Computed values

We ran DFT-PBEsol on OsTe₂ in Pnnm and found that its heat of formation is -0.09 eV per atom.